| Compound | Space group | System | Functional | Remark | Result | experiment |
|---|---|---|---|---|---|---|
| monoclinic digallium pentatelluride (Ga2Te5) | C2/m | - | LDA | doubtful: the gap is so narrow that the bands may be inverted | directionally averaged hole effective mass (harmonic mean) 0.230 m_0 | - |
| tetragonal Y2NBi | P4/nmm | -2% biaxial strain in the (110) plane | PET-OMAD-S (machine-learned potential) | - | elastic strain energy 11.16 meV atom⁻¹; average in-plane stress (σxx + σyy)/2 (tensile > 0) -4.028 GPa | - |
| orthorhombic VRuIrPt | Pmmm | on the lattice of VFeIrPt | r2SCAN | - | N(E) within ~0.2 eV of EF 0.555 states/eV per atom; average band velocity magnitude at EF 4.812 10⁵ m/s | - |
| tetragonal CaAuZn2Ge | I4mm | - | HSE06 | - | cell volume per atom 20 Å³/atom | - |
| monoclinic SnPb3S2Se2 | Cm | - | HSE06 | doubtful: it includes the strain energy of another functional's geometry | energy relative to the composition-weighted average of Pb2SSe and Sn2SSe in their C2/m forms 2.726 meV atom⁻¹ | - |
| tetragonal NaLi2AgI4 | I-42m | -1.5% uniaxial strain along [110] | PBEsol | - | static dielectric constant 5 | - |
| tetragonal BeZn2HgTe4 | P-42m | - | DD-PBE0+SOC | - | computed band-gap energy 1.3 eV | - |
| orthorhombic Co4CuAgAl2 | Cmmm | +1.5% biaxial strain in the (001) plane | PBEsol+DMFT | - | max. long-lived d moment (PM state) 0.963 μ_B; largest instantaneous d-shell magnetic moment 1.597 μ_B; quasiparticle mass enhancement 3.080 | - |
| NaLi2LaSb2 | P-3m1 | - | PBEsol | doubtful | static dielectric constant 26 | - |
| rhombohedral TlYTe2 | R3m | - | LDA | - | bulk modulus B 40 GPa | - |
| orthorhombic CsAuZnTe2 | Cmme | - | r2SCAN | - | D_calc 6.149 g/cm³; average nearest-neighbor distance ⟨dNN⟩ 2.893 Å; unit cell dimension a 6.706 Å; b lattice parameter 14.57 Å; cell length c 7.192 Å; average distance from Zn to its 4 nearest neighbors 2.688 Å | - |
| trigonal Cu2GaAl2 | P-3m1 | - | LDA | - | N(E) within ~0.2 eV of EF 0.285 states/eV per atom | - |
| tetragonal Ni2CuAl | I4/mmm | -0.5% biaxial strain in the (001) plane | rev-vdW-DF2 | - | cell volume per atom 11 Å³/atom | - |
| NbRh2Hg | I4/mmm | +1% biaxial strain in the (001) plane | PBEsol | - | lowest zone-centre optic mode frequency (negative when imaginary) 99.54 cm^-1 | - |
| tetragonal AuCu | I4_1/amd | - | PBEsol | - | lowest zone-centre optic mode frequency (negative when imaginary) 104.2 cm^-1 | - |
| tetragonal IrAgCu2 | P4/mmm | at 2.5 GPa | PET-OMat-S (machine-learned potential) | - | cell volume per atom 14 Å³/atom | - |
| tetragonal PtAuAl4 | P4/mmm | - | PET-MAD-S 1.6 (machine-learned potential) | doubtful: the cell and its end members may not have kept one structure | energy relative to the composition-weighted average of AuAl2 and PtAl2 in their Fm-3m forms -3.043 meV atom⁻¹ | - |
| hexagonal TiAg3 | P6_3/mmc | +1% biaxial strain in the (0001) plane | optB88-vdW | - | total magnetic moment per atom 0.3 μ_B/atom | - |
| B2AsSb | R3m | +0.8% biaxial strain in the (0001) plane | TM | - | elastic strain energy 1.841 meV atom⁻¹; average in-plane stress (σxx + σyy)/2 (tensile > 0) 2.369 GPa | - |
| ZrPt2 | I4/mmm | - | r2SCAN | - | N(E) within ~0.2 eV of EF 0.503 states/eV per atom; average band velocity magnitude at EF 4.004 10⁵ m/s; Drude plasma energy ħω_p averaged over directions 4.330 eV; unscreened plasma energy in the basal plane 4.531 eV; c-axis unscreened plasma energy 3.897 eV; ρ × λ (directional average) 14.92 10⁻¹⁶ Ω m² | - |
| tetragonal ordered Sc0.5Al0.5N | P-4m2 | +1% biaxial strain in the (110) plane | r2SCAN | - | unit cell dimension a 3.255 Å; cell length c 4.708 Å; D_calc 3.328 g/cm³; average nearest-neighbor distance ⟨dNN⟩ 1.973 Å; shortest Sc–neighbor distance in the first coordination shell 2.087 Å; longest center-to-vertex distance in the Sc coordination polyhedron 2.087 Å | - |
| cubic HfRuCoGa | F-43m | - | HSE06 | - | formation energy -0.6 eV/atom | - |
| orthorhombic Mo2PtNi | Pmmm | - | r2SCAN | - | formation energy -0.1 eV/atom | - |
| KNaAg2Se2 | P-3m1 | - | PBEsol | - | cell volume per atom 24 Å³/atom | - |
| Pb4ZnS4Se | R3m | - | M05 | - | computed band-gap energy 2.1 eV | - |
| monoclinic Sc4CB | P2/m | - | optB86b-vdW | - | N(E) within ~0.2 eV of EF 1.071 states/eV per atom | - |
| cubic CsO4Br | F-43m | on the lattice of CsO4Cl | HSE06 | - | lowest zone-centre optic mode frequency (negative when imaginary) -34.20 cm^-1 | - |
| 10H-silicon carbide | P3m1 | at 8 GPa | r2SCAN | - | computed smallest direct gap 3.547 eV | SiC (3C, F-43m) at ambient pressure: smallest direct gap 6.0 eV (298 K) |
| rhombohedral rubidium tantalate (RbTaO3) | R-3 | - | DD-RSH-CAM | - | computed smallest direct gap 7.938 eV | - |
| hexagonal NaCdP | P6_3/mmc | - | PET-OMat-S (machine-learned potential) | - | bulk modulus B 30 GPa | - |
| hexagonal gold(I) cyanide (AuCN) | P6mm | - | optB88-vdW | - | cell volume per atom 16 Å³/atom | - |
| MgCdZn2O4 | I-4m2 | - | LDA | - | cell volume per atom 10 Å³/atom | - |